We ran r2SCAN on tetragonal TaTiSb (I4/mmm) (under +3.6% shear between [001] and [110]) and found that its density of states within about 0.2 eV of the Fermi energy is 0.573 states/eV per atom, its strain energy is 3.176 meV/atom and its τ is 1.463 GPa.
When CoGeSi (F-43m) is calculated with LDA (VWN), the density of states within about 0.2 eV of the Fermi energy is 0.439 states/eV per atom and the mean Fermi velocity ⟨v_F⟩ is 6.403 10⁵ m/s.
When tetragonal Cu2MoMg (P4/mmm) is calculated with LAK, the density of states within about 0.2 eV of the Fermi energy is 0.406 states/eV per atom and the mean Fermi velocity ⟨v_F⟩ is 5.838 10⁵ m/s.
We ran r2SCAN on orthorhombic PtPdW (Cmcm) ((100)-plane biaxial strain: +2.4%) and found that its density of states within about 0.2 eV of the Fermi energy is 0.590 states/eV per atom, its strain energy is 29.66 meV/atom and its ⟨σ_∥⟩ (tension positive) is 12.66 GPa.
We ran rSCAN on orthorhombic Al5IrTi2 (C222) and found that its density of states within about 0.2 eV of the Fermi energy is 0.469 states/eV per atom.
When hexagonal AlNiTa (P-6m2) is calculated with LDA, the density of states within about 0.2 eV of the Fermi energy is 0.770 states/eV per atom and the mean Fermi velocity ⟨v_F⟩ is 2.322 10⁵ m/s.
We ran r2SCAN on MgGe2HgTe4 (P2/m) (on the lattice of MgSn2HgTe4) and found that its density of states within about 0.2 eV of the Fermi energy is 0.247 states/eV per atom.
When tetragonal Mo2SrSi2C (P4/mmm) (under +2.4% shear between [100] and [001]) is calculated with r2SCAN, the density of states within about 0.2 eV of the Fermi energy is 0.419 states/eV per atom, the strain energy is 2.722 meV/atom and the τ is 2.191 GPa.
We ran optB88-vdW on LaPd4Pt (Cmmm) and found that its density of states within about 0.2 eV of the Fermi energy is 0.734 states/eV per atom.
When hexagonal AuLaAs (P63/mmc) is calculated with WC, the density of states within about 0.2 eV of the Fermi energy is 0.860 states/eV per atom.
We ran r2SCAN on trigonal Ti2N2Se (P-3m1) and found that its density of states within about 0.2 eV of the Fermi energy is 0.125 states/eV per atom.
When tetragonal InSc2Mg (P4/mmm) is calculated with BEEF-vdW, the density of states within about 0.2 eV of the Fermi energy is 0.921 states/eV per atom and the mean Fermi velocity ⟨v_F⟩ is 2.604 10⁵ m/s.